{"formula": "LaNiRuGe2", "sg": "I-4m2", "xc": "BLYP", "remark": "doubtful: it includes the strain energy of another functional's geometry", "E_f [eV per atom]": -0.52}
{"formula": "Ti3TaC", "sg": "Pm-3m", "xc": "PBEsol", "E_f [eV per atom]": -0.27}
{"formula": "Ag4Br2I5Cl", "sg": "Cm", "xc": "HSE06+D3(BJ)", "remark": "doubtful: it includes the strain energy of another functional's geometry", "E_f [eV per atom]": -0.39}
{"formula": "ZrNi6Si4", "sg": "P-6m2", "xc": "r2SCAN", "E_f [eV per atom]": -0.67}